Crystal, Space group, System, Theory, Result
Pd2 Si2 Ti1 Zr1, "P-4m2, #115", "P-4m2 ordering, 67% unlike pairs", DFT (r2SCAN), density of states within about 0.4 eV of the Fermi energy 0.754 states/eV per atom; total energy with respect to the P-4m2 configuration with 100% unlike-atom pairs 430.1 meV/atom
Pd1 Pt6 Sn4, "P3m1, #156", -, GAM, density of states within about 0.4 eV of the Fermi energy 0.400 states/eV per atom